Task: estimate the r2SCAN result for monoclinic Ag2 F6 Si1 (space group #12).
Answer: rms displacement along one axis at 298 K (Ag) 0.169 Å, rms displacement along one axis at 298 K (Si) 0.135 Å and rms displacement along one axis at 298 K (F) 0.190 Å

Q: What does r²SCAN+U give for triclinic F6 Fe1 Nb1 (space group #2)?
A: The rms displacement along one axis at 298 K (Fe) is 0.108 Å, the rms displacement along one axis at 298 K (Nb) is 0.099 Å and the rms displacement along one axis at 298 K (F) is 0.145 Å.

Task: estimate the r²SCAN+rVV10 result for monoclinic Al3 As1 Se3 (space group #8).
Answer: rms displacement along one axis at 298 K (Al) 0.100 Å, rms displacement along one axis at 298 K (As) 0.091 Å and rms displacement along one axis at 298 K (Se) 0.105 Å

Q: What does r2SCAN give for monoclinic Ag1 Ge1 P3 Si1 (space group #8)?
A: The rms displacement along one axis at 298 K (Ag) is 0.118 Å, the rms displacement along one axis at 298 K (Ge) is 0.085 Å, the rms displacement along one axis at 298 K (Si) is 0.084 Å and the rms displacement along one axis at 298 K (P) is 0.089 Å.

Task: estimate the r²SCAN+U result for SrBiMnFeO6 (space group R3).
Answer: rms displacement along one axis at 298 K (Sr) 0.077 Å, rms displacement along one axis at 298 K (Bi) 0.079 Å, rms displacement along one axis at 298 K (Mn) 0.055 Å, rms displacement along one axis at 298 K (Fe) 0.064 Å and rms displacement along one axis at 298 K (O) 0.082 Å

Q: What does r2SCAN give for rhombohedral Mg1 O3 Pb1 (space group #161)?
A: The rms displacement along one axis at 298 K (Pb) is 0.061 Å, the rms displacement along one axis at 298 K (Mg) is 0.073 Å and the rms displacement along one axis at 298 K (O) is 0.076 Å.

Task: estimate the r2SCAN result for tetragonal Cu2 Li2 O9 S2 (space group #77).
Answer: rms displacement along one axis at 298 K (Li) 0.146 Å, rms displacement along one axis at 298 K (Cu) 0.091 Å, rms displacement along one axis at 298 K (S) 0.088 Å and rms displacement along one axis at 298 K (O) 0.121 Å

Q: What does r2SCAN give for monoclinic Ag2 Cd1 S3 Si1 Te1 (space group #8)?
A: The rms displacement along one axis at 298 K (Ag) is 0.186 Å, the rms displacement along one axis at 298 K (Cd) is 0.146 Å, the rms displacement along one axis at 298 K (Si) is 0.104 Å, the rms displacement along one axis at 298 K (Te) is 0.131 Å and the rms displacement along one axis at 298 K (S) is 0.126 Å.

Q: What does r2SCAN give for Cu2CdSiTeSe3 (space group Cm)?
A: The rms displacement along one axis at 298 K (Cu) is 0.137 Å, the rms displacement along one axis at 298 K (Cd) is 0.132 Å, the rms displacement along one axis at 298 K (Si) is 0.094 Å, the rms displacement along one axis at 298 K (Te) is 0.103 Å and the rms displacement along one axis at 298 K (Se) is 0.103 Å.

Task: estimate the r²SCAN+rVV10 result for triclinic Ga1 In1 S1 Se3 Zn1 (space group #1).
Answer: rms displacement along one axis at 298 K (Zn) 0.115 Å, rms displacement along one axis at 298 K (In) 0.108 Å, rms displacement along one axis at 298 K (Ga) 0.108 Å, rms displacement along one axis at 298 K (Se) 0.105 Å and rms displacement along one axis at 298 K (S) 0.107 Å

Q: What does r²SCAN+rVV10 give for monoclinic Cu2 Hg1 S1 Si1 Te3 (space group #8)?
A: The rms displacement along one axis at 298 K (Cu) is 0.134 Å, the rms displacement along one axis at 298 K (Hg) is 0.158 Å, the rms displacement along one axis at 298 K (Si) is 0.097 Å, the rms displacement along one axis at 298 K (Te) is 0.106 Å and the rms displacement along one axis at 298 K (S) is 0.106 Å.

Q: What does r²SCAN+rVV10 give for triclinic Ga1 Se2 (space group #1)?
A: The rms displacement along one axis at 298 K (Ga) is 0.114 Å and the rms displacement along one axis at 298 K (Se) is 0.117 Å.

Q: What does r2SCAN give for rhombohedral Ag1 O6 Ru1 Sr2 (space group #146)?
A: The rms displacement along one axis at 298 K (Ag) is 0.093 Å, the rms displacement along one axis at 298 K (Sr) is 0.114 Å, the rms displacement along one axis at 298 K (Ru) is 0.081 Å and the rms displacement along one axis at 298 K (O) is 0.124 Å.

Q: What does r²SCAN+U give for tetragonal Al1 O6 Sr2 W1 (space group #139)?
A: The rms displacement along one axis at 298 K (Sr) is 0.078 Å, the rms displacement along one axis at 298 K (Al) is 0.058 Å, the rms displacement along one axis at 298 K (W) is 0.049 Å and the rms displacement along one axis at 298 K (O) is 0.085 Å.

Q: What does r²SCAN+rVV10 give for monoclinic Cd1 Mg2 Se3 (space group #9)?
A: The rms displacement along one axis at 298 K (Mg) is 0.127 Å, the rms displacement along one axis at 298 K (Cd) is 0.138 Å and the rms displacement along one axis at 298 K (Se) is 0.119 Å.

Task: estimate the r2SCAN result for Zn2SiO4 phase II.
Answer: rms displacement along one axis at 298 K (Zn) 0.084 Å, rms displacement along one axis at 298 K (Si) 0.068 Å and rms displacement along one axis at 298 K (O) 0.085 Å

Q: What does r2SCAN give for rhombohedral K1 O12 P3 Sn4 (space group #161)?
A: The rms displacement along one axis at 298 K (K) is 0.125 Å, the rms displacement along one axis at 298 K (Sn) is 0.130 Å, the rms displacement along one axis at 298 K (P) is 0.110 Å and the rms displacement along one axis at 298 K (O) is 0.138 Å.

Q: What does r2SCAN give for α-quartz GeO2 (space group P3121)?
A: The rms displacement along one axis at 298 K (Ge) is 0.080 Å and the rms displacement along one axis at 298 K (O) is 0.107 Å.

Q: What does r2SCAN give for monoclinic Ho(CH3ON)2(HCO2)3 (space group #5)?
A: The rms displacement along one axis at 298 K (N) is 0.171 Å, the rms displacement along one axis at 298 K (H) is 0.250 Å, the rms displacement along one axis at 298 K (Ho) is 0.092 Å, the rms displacement along one axis at 298 K (C) is 0.139 Å and the rms displacement along one axis at 298 K (O) is 0.142 Å.

Task: estimate the r²SCAN+rVV10 result for trigonal In1 Se3 Y1 (space group #156).
Answer: rms displacement along one axis at 298 K (Y) 0.105 Å, rms displacement along one axis at 298 K (In) 0.115 Å and rms displacement along one axis at 298 K (Se) 0.109 Å

Q: What does r²SCAN+rVV10 give for Cd2Sn2SbAs3 (space group C2)?
A: The rms displacement along one axis at 298 K (Cd) is 0.140 Å, the rms displacement along one axis at 298 K (Sn) is 0.110 Å, the rms displacement along one axis at 298 K (Sb) is 0.116 Å and the rms displacement along one axis at 298 K (As) is 0.114 Å.

Task: estimate the r2SCAN result for B3AsO6 (space group C2).
Answer: rms displacement along one axis at 298 K (B) 0.083 Å, rms displacement along one axis at 298 K (As) 0.089 Å and rms displacement along one axis at 298 K (O) 0.107 Å

Q: What does r²SCAN+U give for orthorhombic H2 O6 P2 Rb1 V1 (space group #36)?
A: The rms displacement along one axis at 298 K (Rb) is 0.126 Å, the rms displacement along one axis at 298 K (V) is 0.083 Å, the rms displacement along one axis at 298 K (H) is 0.159 Å, the rms displacement along one axis at 298 K (P) is 0.083 Å and the rms displacement along one axis at 298 K (O) is 0.114 Å.

Q: What does r²SCAN+rVV10 give for rhombohedral ordered Hg0.5Zn0.5Se0.5S0.5 (space group #160)?
A: The rms displacement along one axis at 298 K (Hg) is 0.187 Å, the rms displacement along one axis at 298 K (Zn) is 0.134 Å, the rms displacement along one axis at 298 K (Se) is 0.121 Å and the rms displacement along one axis at 298 K (S) is 0.140 Å.